Simulation summary

r²SCAN+rVV10 run on orthorhombic (Pca2_1) Hf0.5Zr0.5O2(001) ferroelectric capacitor with O-terminated IrO2(100) electrodes at zero bias, 8 cation planes thick, ordered alloy, rutile IrO2 strained to fit the film, abrupt single-domain model, polarization counted from cubic fluorite, with 1/2 N added for each outermost cation at its top interface, polarized away from the top interface (remark: not checked against measurements; an electrode reconstructed; the reference film became distorted at an interface; includes any change in the interface's reconstruction) finished: uncorrected E_form relative to the stoichiometric interface, with the nitrogen chemical potential set by N2 at 0 K = 2.00 eV per N added